DFT results

| Crystal | Symmetry | Case | Functional | Result | experiment |
|---|---|---|---|---|---|
| NaCrP2S6 | P2/c | - | DFT (PBE) | maximum local moment m_max 2.55 μ_B; μ_0M_s 0.00 T; magnetic energy difference ΔE = E_other − E_FM (lowest-energy other order) -55 meV per magnetic atom | - |
| Ti₅NiBi₂ | I4/mcm | - | DFT-LDA | magnetic moment per atom 0.00 μB/atom | - |
| SrGeO3 | Pm-3m | - | r2SCAN+rVV10 | ρ_calc 6.34 g cm⁻³; formation energy with respect to competing phases 42 meV/atom; cohesive energy (E_coh) 5.44 eV atom⁻¹ | SrGeO3 (triclinic, P-1): density 4.47 g/cm³ (direct density measurement) |
| CsPbI2Br perovskite | P4/mmm | - | HSE06 hybrid DFT | computed minimum direct energy gap 1.80 eV | - |
| BeB₂O₄ | R3̄ | - | HSE06 hybrid DFT | computed minimum direct energy gap 9.66 eV; ρ_calc 3.18 g cm⁻³ | - |
| Ac₂Au₂ZnSn | Pmma | - | r2SCAN meta-GGA | elastic shear modulus 27 GPa; tensile modulus 70 GPa | - |
| ThIr2Ge2 | I4/mmm | - | r2SCAN meta-GGA | computed band gap E_g 0.00 eV | - |
| Na3MgHP2O8 | P-1 | - | HSE06 hybrid DFT | computed minimum direct energy gap 6.86 eV; ρ_calc 2.88 g cm⁻³; formation energy with respect to competing phases -5 meV/atom | - |
| Mn₃NbO₆ | P1 | - | r2SCAN meta-GGA | magnetic moment per atom 0.00 μB/atom | - |
| Ba₃Gd₂Lu₂O₉ | R3 | - | DFT (PBE) | maximum local moment m_max 6.77 μ_B; μ_0M_s 0.00 T; magnetic energy difference ΔE = E_other − E_FM (lowest-energy other order) -2 meV per magnetic atom | - |
| YAu2Si2 | I4/mmm | (101) surface | r2SCAN meta-GGA | γ_surf 1.15 J m⁻² | - |
| BaCa₂ | Fd3̄m | - | r2SCAN meta-GGA | average volume per atom 53.4 A^3/atom | - |